compound & space group & case & theory & remark & Griffith mode-I fracture toughness (lowest over the crack front's directions) [MPa m^0.5] & Griffith mode-I fracture toughness (highest over the crack front's directions) [MPa m^0.5] \\
\hline
TiSi & Pnma & cleavage on the (101) plane, FeB-type structure, axes b < c < a & DFT-r2SCAN & this method missed its lab check; r2SCAN probably overstates the clean faces' magnetism; leaves out plastic flow and lattice trapping & 1.09 & 1.12 \\